When RbLaS2 (R-3m) (+2% biaxial strain in the (0001) plane) is calculated with DFT-PBE, the energy relative to the unstrained cell is 6.092 meV/atom and the mean in-plane stress, positive in tension is 1.586 GPa.
When orthorhombic TiSnS4 (Imma, #74) (under uniaxial strain of +1% in the [010] direction, other dimensions fixed) is calculated with DFT (LDA), the energy relative to the unstrained cell is 0.471 meV/atom and the uniaxial stress, positive in tension is 0.743 GPa.
When SnSi2Ge3 (Imm2) (+1.2% biaxial strain in the (001) plane) is calculated with SevenNet-0 (machine-learned potential), the energy relative to the unstrained cell is 1.448 meV/atom and the mean in-plane stress, positive in tension is 0.791 GPa.
When cubic Eu3FeO (Pm-3m, #221) ((110)-plane biaxial strain: -3%, cell clamped out of plane) is calculated with PET-OMat-S (machine-learned potential), the energy relative to the unstrained cell is 14.72 meV/atom and the mean in-plane stress, positive in tension is -3.322 GPa.
When zincblende zinc sulfide (-1.5% (110) biaxial strain) is calculated with DFT-PBEsol, the energy relative to the unstrained cell is 4.317 meV/atom and the mean in-plane stress, positive in tension is -2.239 GPa.
When monoclinic InGaP2 (Cm, #8) (-1% (001) biaxial strain) is calculated with PET-OMat-S (machine-learned potential), the energy relative to the unstrained cell is 1.759 meV/atom and the mean in-plane stress, positive in tension is -1.220 GPa.
We ran RPBE on tetragonal SnSiGe2 (P-4m2, #115) (-1% (001) biaxial strain) and found that its energy relative to the unstrained cell is 1.700 meV/atom and its mean in-plane stress, positive in tension is -1.045 GPa.
We ran rigid-ion Morse (force field) on orthorhombic MgSn2O5 (Cmcm, #63) (under uniaxial strain of +2% in the [010] direction, other dimensions fixed) and found that its energy relative to the unstrained cell is 3.863 meV/atom and its uniaxial stress, positive in tension is 4.708 GPa.
We ran DFT-PBE on delafossite ScCuO2 (R-3m) (+1.2% uniaxial strain along [0001]) and found that its energy relative to the unstrained cell is 1.595 meV/atom.
We ran PET-MAD-S 1.6 (machine-learned potential) on hexagonal Zr2AlN (P63/mmc, #194) (+2% (0001) biaxial strain) and found that its energy relative to the unstrained cell is 11.28 meV/atom and its mean in-plane stress, positive in tension is 5.242 GPa.
When Al2O3 (R-3) (+2% uniaxial strain along [0001]) is calculated with DFT-PBEsol, the energy relative to the unstrained cell is 3.285 meV/atom and the uniaxial stress, positive in tension is 6.219 GPa.
When a 2D sheet of ZrSnSSe3 (uniaxial strain εxx = +1.2%, x ∥ shortest lattice vector) is calculated with MACE-MPA-0 (machine-learned potential), the energy relative to the unstrained cell is 1.012 meV/atom and the uniaxial stress, positive in tension is 0.627 N/m.
We ran PET-OMat-S (machine-learned potential) on orthorhombic MoCr2Si6 (C222, #21) (+0.5% (001) biaxial strain) and found that its energy relative to the unstrained cell is 0.713 meV/atom and its mean in-plane stress, positive in tension is 1.798 GPa.
When rhombohedral ferric oxide (R-3c, #167) (+2% (0001) biaxial strain) is calculated with MACE-MPA-0 (machine-learned potential), the energy relative to the unstrained cell is 8.345 meV/atom and the mean in-plane stress, positive in tension is 6.238 GPa.
We ran CHGNet 0.3.0 (machine-learned potential) on trigonal GaAlN2 (P3m1, #156) (-1.6% (11-20) biaxial strain) and found that its energy relative to the unstrained cell is 4.660 meV/atom and its mean in-plane stress, positive in tension is -4.072 GPa.
When CaZn2Cu3 (Cmmm) (+1.5% uniaxial strain along [100]) is calculated with DFT-r2SCAN, the energy relative to the unstrained cell is 0.850 meV/atom and the uniaxial stress, positive in tension is 1.151 GPa.
We ran CHGNet 0.3.0 (machine-learned potential) on trigonal InGa2ScN4 (P3m1, #156) (ε_[0001] = +1%, uniaxial) and found that its energy relative to the unstrained cell is 0.578 meV/atom and its uniaxial stress, positive in tension is 1.342 GPa.
We ran PET-OMat-S (machine-learned potential) on BaCuF4 (Cmc21) (+2% uniaxial strain along [100]) and found that its energy relative to the unstrained cell is 0.478 meV/atom and its uniaxial stress, positive in tension is 0.521 GPa.
We ran optB88-vdW on trigonal In8Te3Se3S2 (P3m1, #156) (ε_[1-100] = -2.4%, uniaxial) and found that its energy relative to the unstrained cell is 2.786 meV/atom and its uniaxial stress, positive in tension is -1.141 GPa.
We ran PET-MAD-S 1.6 (machine-learned potential) on Mg2ZnO3 (Immm) (+2% biaxial strain in the (010) plane) and found that its energy relative to the unstrained cell is 6.496 meV/atom and its mean in-plane stress, positive in tension is 5.223 GPa.
We ran DFT-PBEsol on alpha-silicon nitride (-2.4% (0001) biaxial strain) and found that its energy relative to the unstrained cell is 18.16 meV/atom and its mean in-plane stress, positive in tension is -11.66 GPa.
When rhombohedral PtAu (R-3m, #166) (+0.8% (0001) biaxial strain) is calculated with PET-OMAD-S (machine-learned potential), the energy relative to the unstrained cell is 1.698 meV/atom and the mean in-plane stress, positive in tension is 2.032 GPa.
When trigonal Ge2As2Te5 (P-3m1, #164) (+1.6% (0001) biaxial strain) is calculated with rev-vdW-DF2, the energy relative to the unstrained cell is 3.591 meV/atom and the mean in-plane stress, positive in tension is 1.295 GPa.
We ran MACE-MPA-0 (machine-learned potential) on Pt2GeSi (Pmc21) (+2.25% shear strain between [001] and [100]) and found that its energy relative to the unstrained cell is 1.163 meV/atom and its shear stress is 1.034 GPa.
We ran PET-OMAD-S (machine-learned potential) on orthorhombic SnGeO4 (Pmn21, #31) (+2.25% shear, axes [001] and [100]) and found that its energy relative to the unstrained cell is 1.658 meV/atom and its shear stress is 2.189 GPa.
When rock-salt SnSe (Fm-3m) (+1.5% biaxial strain in the (001) plane, other dimensions held) is calculated with DFT (LDA), the energy relative to the unstrained cell is 4.522 meV/atom and the mean in-plane stress, positive in tension is 2.327 GPa.
When rhombohedral In4PAs3 (R3m, #160) (+4.5% (0001) biaxial strain) is calculated with DFT-PBEsol, the energy relative to the unstrained cell is 37.70 meV/atom and the mean in-plane stress, positive in tension is 4.594 GPa.
We ran MACE-MPA-0 (machine-learned potential) on rhombohedral HfSi2N4 (R3m, #160) (-1% (11-20) biaxial strain) and found that its energy relative to the unstrained cell is 1.733 meV/atom and its mean in-plane stress, positive in tension is -2.686 GPa.
We ran DFT-PBEsol on orthorhombic hafnium titanate (Pmn21, #31) (+0.75% (001) biaxial strain) and found that its energy relative to the unstrained cell is 0.632 meV/atom and its mean in-plane stress, positive in tension is 0.780 GPa.
When MnP-type iron arsenide (+2.4% shear, axes [001] and [100]) is calculated with PET-OMat-S (machine-learned potential), the energy relative to the unstrained cell is 2.831 meV/atom and the shear stress is 2.788 GPa.
We ran DFT-PBEsol on layered perovskite strontium pyroniobate (Cmc21, #36) (-0.5% (100) biaxial strain) and found that its energy relative to the unstrained cell is 0.483 meV/atom and its mean in-plane stress, positive in tension is -0.824 GPa.
When cubic sodium hydride (Fm-3m, #225) (-0.5% (001) biaxial strain) is calculated with SevenNet-0 (machine-learned potential), the energy relative to the unstrained cell is 0.088 meV/atom and the mean in-plane stress, positive in tension is -0.204 GPa.